{"formula": "Ta4CuAgGa2", "sg": "Pm", "xc": "DFT-HSE06", "ΔE_f [eV per atom]": -0.05}
{"formula": "C4H12I4N2", "sg": "#2", "xc": "DFT (LDA)", "directional harmonic mean hole mass ⟨1/m_h*⟩⁻¹ [m₀]": 1.352}
{"formula": "Ca2IrNi3P4", "sg": "#115", "case": "under 16 GPa pressure", "xc": "r²SCAN+SOC", "DOS within ~0.2 eV of E_F [states/eV per atom]": 0.434}
{"formula": "AgYS2O8", "sg": "#12", "xc": "DFT-r2SCAN", "conduction-band effective mass [m₀]": 0.66}
{"formula": "K2MnBr4", "sg": "#139", "case": "using the Rb2MnBr4 cell parameters", "xc": "DD-RSH-CAM", "net magnetization [μB per atom]": 0.71}
{"formula": "Ru3Ni", "sg": "#25", "case": "ε_biax = -0.75% in the (001) plane", "xc": "CHGNet 0.3.0 (machine-learned potential)", "E_strain [meV per atom]": 1.101, "average in-plane normal stress (+ tensile, − compressive) [GPa]": -1.727}
{"formula": "TaMo2Se2Te4", "sg": "#156", "xc": "rev-vdW-DF2", "calculated E_g [eV]": 0.00}
{"formula": "Hf3Ti3Ir2", "sg": "R32", "xc": "r²SCAN+rVV10", "ΔE_f [eV per atom]": -0.52}
{"formula": "LiLa2NbO6", "sg": "#146", "xc": "DFT-PBEsol", "softest optical mode frequency at q = 0 (negative if unstable) [cm-1]": -49.10, "mean high-frequency relative permittivity": 5.154, "mean long-wavelength refractive index": 2.270, "refractive index difference n_e − n_o": -0.088}
{"formula": "Co3Pd2Pt3", "sg": "#156", "xc": "HSE03", "DOS within ~0.2 eV of E_F [states/eV per atom]": 0.588, "spin polarization near E_F [%]": -52.36, "largest local magnetic moment (spin contribution) [μB]": 2.324}
{"formula": "Cr3FeS4", "sg": "#121", "xc": "MACE-MPA-0 (machine-learned potential)", "elastic stiffness c44 [GPa]": 11.50, "isotropic Poisson ratio (VRH)": 0.424, "polycrystalline longitudinal elastic wave velocity v_l [km/s]": 4.158, "transverse sound velocity v_t of the polycrystalline aggregate [km/s]": 1.512, "Θ_D (elastic) [K]": 193.3}
{"formula": "Sr2MnNbO6", "sg": "#87", "xc": "DFT-PBEsol", "net magnetization [μB per atom]": 0.40}